Computed values

At the AFQMC level, rutile ZnF2 (space group P42/mnm) (on the r2SCAN structure) shows a cohesive energy of 3.65 eV per atom. When it is measured, the cohesive energy is 244.8 kcal/mol (298 K, atomization enthalpy). At the PBE0 level, zinc chromium oxide (ZnCr2O4) (space group Fd-3m) (remark: in its own antiferromagnetic order) shows a total magnetic moment per atom of 0.0 μB/atom. According to rev-vdW-DF2, chalcopyrite ZnSnP2 (space group I-42d) has a lattice parameter a of 5.671 Å and a lattice constant c of 11.379 Å. As measured, ZnSnP2 (I-42d) has a = 5.652, c = 11.305 Å (chalcopyrite, 298 K). According to PBEsol, kyawthuite (BiSbO4) (space group C2/c) (remark: the highest polar mode's) has an ω_TO(Γ) of 671 cm^-1.